Simulation summary

HgGa4P4Se (space group R3m), (11-20) face, HgGa4P4Se termination above HgGa4P4Se
functional: DFT (r2SCAN)
outer atoms move out from slab middle (Se): 0.63 Å
outer atoms move out from slab middle (P): 0.13 Å
outer atoms move out from slab middle (Hg): -0.02 Å

CaAgSb (space group Pnma), (101) face, Sb termination above Ca
functional: DFT (r2SCAN)
outer atoms move out from slab middle (Sb): 0.04 Å

Sr2SnS4 (space group Ama2), (010) face, half a layer of Sr termination above S
functional: r2SCAN+rVV10
outer atoms move out from slab middle (Sr): -0.55 Å

Ag3VSe2S2 (space group Cmm2), (110) surface, ending in half a plane of Ag over Se
functional: r2SCAN+rVV10
outer atoms move out from slab middle (Ag): -0.22 Å

C4H7InO5 (space group Cmcm), (110) face, H termination above 2 H, C, CH, HO2 and C
functional: r2SCAN+rVV10
outer atoms move out from slab middle (H): -0.01 Å

ScRh3Si7 (space group R-3c), (10-11) face, half a layer of RhSi termination above Si, Si, RhSi and Sc
functional: DFT (r2SCAN)
outer atoms move out from slab middle (Si): -0.04 Å
outer atoms move out from slab middle (Rh): -0.39 Å

BaYAgSe3 (space group Cmcm), (130) face, Ag termination above BaSe
functional: r2SCAN+rVV10
outer atoms move out from slab middle (Ag): -0.28 Å

Sc3SeS2 (space group Immm), (011) face, half a layer of Se termination above Sc
functional: DFT (r2SCAN)
outer atoms move out from slab middle (Se): 0.12 Å

Y2S3 (space group Pnma), (101) face, S termination above S and YS
functional: DFT (r2SCAN)
outer atoms move out from slab middle (S): -0.01 Å

Nd3Si2S8Br (space group C2/c), (001) surface, ending in Si over S
functional: DFT (r2SCAN)
outer atoms move out from slab middle (Si): -0.33 Å

La2Pd2Bi (space group P4/mbm), (201) face, Pd termination above La
functional: r2SCAN+rVV10
outer atoms move out from slab middle (Pd): -0.38 Å

ZnB4O7 (space group Cmcm), (010) face, O termination above 2 B (out of B2O4), Zn, 4 O (out of B2O4) and 2 O
functional: DFT (r2SCAN)
outer atoms move out from slab middle (O): -0.11 Å